Computed values

4H-SiC(0001), with one H on each top Si atom, after adsorbing 2.0 H per nm², surface area of 0.98 nm² per cell
functional: HSE06//r2SCAN+rVV10
remark: a rebuilt layer, which a real surface needn't reach; on the hexagonally stacked one of this polytype's two terraces; r2SCAN+rVV10 missed its lab check on level shifts
vacuum-level shift ΔE_vac from the unmodified surface, with the slab-interior potential as reference: -0.06 eV

the gas-phase dissociation SnH2(NHMe2) → SnH2 + HNMe2
functional: ωB97M-V//ωB97X-D3(BJ)
remark: not checked against measurements
BDE(0 K): 1.03 eV